Computed values

- reaction MoH2Cp2* → MoH2(Cp)* + (Cp)* on Mo/N-terminated β-Mo2N(001): harmonic transition-state theory on optB88-vdW//rev-vdW-DF2 (remark: the same calculation in rev-vdW-DF2 missed its lab check on barriers; an adsorbate's ring lies on the surface, and has nearly left its metal; it probably has a faster way to split) log10 of the forward rate constant in s⁻¹ at 200 °C 12.8, log10 of the forward rate constant in s⁻¹ at 300 °C 12.9, log10 of the forward rate constant in s⁻¹ at 400 °C 13.0